First-principles data

Calculations on tetragonal FeIr6Cu (space group P4/mmm) (uniaxially strained by -2.4% along [110]) with r2SCAN yield a density of states within about 0.2 eV of the Fermi level of 1.004 states/eV per atom, a spin polarisation near the Fermi level of 1.72 %, a largest spin moment on one atom of 3.205 μB, an energy relative to the unstrained cell of 10.21 meV/atom and a uniaxial stress, positive in tension of -10.14 GPa.

With WC, we obtain for tetragonal Ir2CoAl4 (space group P4/mmm) (using the Cu2CoAl4 cell parameters) a density of states within about 0.2 eV of the Fermi level of 0.436 states/eV per atom, a spin polarisation near the Fermi level of 13.11 % and a largest spin moment on one atom of 0.253 μB.

With r2SCAN, we obtain for tetragonal YMn2B2 (space group I4/mmm) a density of states within about 0.2 eV of the Fermi level of 0.415 states/eV per atom, a spin polarisation near the Fermi level of -17.66 % and a largest spin moment on one atom of 2.236 μB.

With MGGAC, we obtain for cubic UAuCu4 (space group F-43m) (remark: not the ground state) a density of states within about 0.2 eV of the Fermi level of 1.281 states/eV per atom and a spin polarisation near the Fermi level of 63.71 %.